DFT results

Q: What does HSE06 hybrid DFT give for a Hf atom (bonded to 6 O at 2.01 to 2.72 Å and 1 F at 2.11 Å; bonded to the added F; 0.8 Å into the orthorhombic Hf0.5Zr0.5O2 from the interface) at an O vacancy with added F (charge -1; 0.7 Å into the orthorhombic Hf0.5Zr0.5O2 from the interface) in a stack of orthorhombic-phase (100) Hf₀.₅Zr₀.₅O₂ on top of a-SiO₂ (remark: one small model of the interface; the alloy is an ordered stand-in)?
A: The IAO atomic charge of hafnium in the electronic ground state is 1.68 e.